| Compound | Symmetry | System | Method | Result |
|---|---|---|---|---|
| tetragonal BaMgAg | P4/nmm, tetragonal | - | hybrid DFT (HSE06) | bulk modulus K 21 GPa |
| rhombohedral MgCaO₂ | R3m, rhombohedral | at 4 GPa | r2SCAN+D4 | static ε_r 6.3 |